crystal; symmetry; system; theory; theoretical bandgap [eV]
LaYTa2O8; I-4; -; DFT-HSE06; 6.15
half-Heusler YNiSb; -; +0.8% isotropic strain within the (001) plane; DFT-HSE06; 0.41
PtPd2Te3Se3; R3; -; LAK; 0.00
AlGeTe3; P-31m; -; r2SCAN+D3(BJ); 1.37